Calculated properties

| compound | symmetry | system | functional | remark | result |
|---|---|---|---|---|---|
| intermetallic HfZrV2Sn2 | Cmcm, No. 63 | - | vdW-DF3-opt2 | doubtful: it includes the strain energy of another functional's geometry | energy of mixing from HfVSn and ZrVSn in the I4/mmm structure 0.339 meV/atom |
| intermetallic CaLiPb | I4/mmm, No. 139 | - | PBEsol | - | density of states within about 0.2 eV of the Fermi level 0.661 states/eV per atom |
| BaCuZnIn | R3m | - | RPA@r2SCAN | - | formation energy -0.21 eV/atom |
| LaMoN3 (lanthanum molybdenum nitride) | Pmc21, No. 26 | ε_[010] = -0.8%, uniaxial | PBEsol | - | energy relative to the unstrained cell 0.594 meV/atom; uniaxial stress, positive in tension -1.889 GPa |
| intermetallic In3Au4Sn | Im-3m, No. 229 | - | PET-OMat-S (machine-learned potential) | without LO-TO splitting | highest zone-center phonon frequency 106 cm-1 |
| ZnNaSO4F | C2/c, No. 15 | - | r2SCAN | - | formation energy -1.96 eV/atom |
| intermetallic Mg6IrRh2Cu3 | C2/m, No. 12 | at p = 12 GPa | BLYP | - | calculated band gap 0.00 eV |
| HfZr5N2 (hafnium zirconium nitride) | C2, No. 5 | - | PBEsol | - | density of states within about 0.4 eV of the Fermi level 0.720 states/eV per atom; shear modulus (Hill average) 66.50 GPa; Young's modulus (Hill average) 173.2 GPa; highest zone-centre vibration of the computed cell 516.8 cm⁻¹; energy of mixing from Hf3N and Zr3N in the P6322 structure 0.16 meV/atom; Poisson's ratio (Hill average) 0.302 |
| intermetallic TiNb5Fe4Pd2 | I4/mmm, No. 139 | - | PBEsol | - | formation energy -0.22 eV/atom |
| La2AlSi2 (lanthanum aluminum silicide) | Immm, No. 71 | in the unit cell of La2InSi2 | vdW-DF-cx | - | calculated band gap 0.00 eV |
| GeSe2O6 | P21/c | -1% biaxial strain in the (100) plane | MACE-MPA-0+D3(BJ) (machine-learned potential) | doubtful: it relaxed to a cell whose proportions differ from the given one's by over 8% | energy relative to the unstrained cell 0.702 meV/atom; mean in-plane stress, positive in tension -0.822 GPa |
| Be6ZnS2Se5 | R3m | - | PBEsol | without LO-TO splitting | highest zone-center phonon frequency 621 cm-1 |
| TlCaSbBr2F4 | C2, No. 5 | - | TASK | doubtful | mean electron effective mass 0.86 m_e |
| intermetallic MoZnAl2 | I4/mmm, No. 139 | - | PBEsol | doubtful | Drude plasma energy (along c) 2.222 eV |
| Nb3Pd | Pm-3n | - | BEEF-vdW | without LO-TO splitting | highest zone-center phonon frequency 238 cm-1 |
| BaCuAs2 (barium copper arsenide) | Cmcm, No. 63 | (001) biaxial strain, ε = -1% | PET-MAD-S 1.6 (machine-learned potential) | - | energy relative to the unstrained cell 1.657 meV/atom; mean in-plane stress, positive in tension -1.190 GPa |
| marcasite FeS2 | - | (001) biaxial strain, ε = +0.75% | PBEsol | - | energy relative to the unstrained cell 1.600 meV/atom; mean in-plane stress, positive in tension 2.769 GPa |
| CoNi2Al3 | P4/mmm | - | PBEsol | without LO-TO splitting | highest zone-center phonon frequency 373 cm-1 |
| Pd2AlGaTe8 (palladium aluminum gallium telluride) | P-1, No. 2 | - | LDA | doubtful: it includes the strain energy of another functional's geometry | formation energy -0.31 eV/atom |
| intermetallic Ti2Ru3RhAl2 | I-4m2, No. 119 | - | PET-MAD-S 1.6 (machine-learned potential) | - | formation energy -0.95 eV/atom |
| intermetallic Zr6HfAl | P-6m2, No. 187 | - | optB88-vdW | - | formation energy -0.13 eV/atom |
| NbNi | P21/m | - | LDA | - | density of states within about 0.2 eV of the Fermi level 1.048 states/eV per atom; mean Fermi velocity 3.207 10⁵ m/s |
| AlB2 (aluminum boride) | P6/mmm, No. 191 | - | r2SCAN | - | elastic constant C33 417.6 GPa; elastic constant C44 46.91 GPa; highest zone-centre vibration of the computed cell 999.9 cm⁻¹; Poisson's ratio (Hill average) 0.227 |
| Mg2HgZn2S5 | I-4m2 | at 1.5 GPa | MACE-MPA-0 (machine-learned potential) | - | volume 22.2 Å³/atom |
| MgKRbGeO4 | I-4, No. 82 | - | r2SCAN | - | formation energy -2.18 eV/atom |
| Zn5CdTe6 (zinc cadmium telluride) | P31m, No. 157 | - | LAK | - | calculated band gap 1.87 eV |
| SnK2TeO6 | R3, No. 146 | - | r2SCAN | - | static dielectric constant 7.1 |
| Cd2Zn2SeTe3 | P3m1 | - | r2SCAN | - | lattice constant a 4.384 Å; lattice constant c 14.56 Å; density 5.598 g/cm³; mean distance to the nearest neighbour 2.657 Å |
| AlIn3Se8 (aluminum indium selenide) | Cm, No. 8 | - | r2SCAN+D3(BJ) | - | density 5.509 g/cm³; mean distance to the nearest neighbour 2.515 Å; lattice constant a 22.47 Å; lattice constant b 3.837 Å; lattice constant c 7.153 Å; β of the conventional cell 101.3 ° |
| Pt2TiS2Se4 | P3m1, No. 156 | (0001) in-plane biaxial strain of -1.5%, no out-of-plane cell relaxation | r2SCAN+D3(BJ) | without LO-TO splitting | highest zone-center phonon frequency 347 cm-1 |
| Cd8SeTe7 | P-42m, No. 111 | - | PBEsol | doubtful | static dielectric constant 12.1 |
| intermetallic TaNb3W2Mo2 | I4mm, No. 107 | - | PBEsol | - | density of states within about 0.4 eV of the Fermi level 0.683 states/eV per atom; shear modulus (Hill average) 90.31 GPa; Young's modulus (Hill average) 241.3 GPa; highest zone-centre vibration of the computed cell 262.3 cm⁻¹; energy of mixing from Ta2WMo and Nb2WMo in the P4/mmm structure -0.802 meV/atom; Poisson's ratio (Hill average) 0.336 |